Simulation summary

Formula; Case; Functional; Remark; Passivation reaction energy (negative if exothermic) exchanging atoms with F2 molecules (Fermi level at mid-gap of amorphous InGaZnO4) [eV]; Passivation reaction energy (negative if exothermic) from 2 HF, releasing H2 (Fermi level at mid-gap of amorphous InGaZnO4) [eV]
O vacancy decorated with 2 F near the interface of amorphous SiO2 on amorphous InGaZnO4 (model no. 2); at a depth of 0.5 Å in amorphous InGaZnO4 from interface 2; DFT-HSE06; "one site in one model; the defect moves or rebonds away from this site; a lower structure may be missing; not checked against measurements"; -4.80; 1.01